When a Si_Ga-v_Ga pair in cubic GaAs (charge 0, spin 1, about C1 symmetry, nucleus: As with 4 Ga at 2.45 to 2.48 Å, 4.02 Å from the atom with the most spin) is calculated with r²SCAN on HSE06 geometries (remark: the ground state is unsure; the isotropic part lacks core polarization; in a test radical the isotropic part was over 25% off the all-electron value), the ⁷⁵As isotropic hyperfine coupling constant a_iso is 16.2 MHz and the b(⁷⁵As) (anisotropic hf term, A∥ = a + 2b) is 8.95 MHz.